First-principles data

monoclinic Hf0.5Zr0.5O2, space group P21/c, doped with calcium (3.12% of cation sites) and containing 1.56% compensating oxygen vacancies, clamped to the polar phase's (001) plane at +3% biaxial strain, in its own lowest orientation, one quasi-random Zr16Hf15CaO63 cell
functional: DFT-LDA
remark: not checked against measurements
relative energy with respect to the ferroelectric Pca2_1 film: -104.9 meV per formula unit

tetragonal (P42/nmc) ZrO2 with Ti on 6.25% of the cation sites, clamped to the polar phase's (111) plane at -1% biaxial strain, in its own lowest orientation, one quasi-random Zr30Ti2O64 cell
functional: r²SCAN+rVV10
remark: this method missed its lab check
relative energy with respect to the ferroelectric Pca2_1 film: 13.0 meV per formula unit

HfO2 (monoclinic, P21/c), clamped to the polar phase's (111) plane at -3% biaxial strain, in its own lowest orientation
functional: HSE06 on r²SCAN+rVV10 geometries
remark: not checked against measurements; the monoclinic phase is strongly distorted
relative energy with respect to the ferroelectric Pca2_1 film: -49.2 meV per formula unit

polar orthorhombic (Pca21) ZrO2 with Sr on 3.12% of the cation sites and compensating vacancies on 1.56% of the O sites, clamped to the polar phase's (001) plane at -2% biaxial strain, in its own lowest orientation, one quasi-random Zr31SrO63 cell
functional: DFT-LDA
remark: not checked against measurements
relative energy with respect to the ferroelectric Pca2_1 film: -24.4 meV per formula unit